Simulation summary

nickel (Ni) (Fm-3m), unsupported Ø 0.99 nm nanowire with [110] axial orientation, made, 18 atoms per repeat, 300 K, current along the wire
functional: DFT (PBEsol)
remark: not checked against measurements
ballistic conductance: 15.5 G₀
ballistic conductance per cross-sectional area: 1.57 ×10¹⁵ S/m²
ratio to the bulk's ballistic conductance per area: 0.826
ratio to the bulk's conductivity (at the same constant relaxation time): 0.776
share of the ballistic conductance in the majority spin channel: 39 %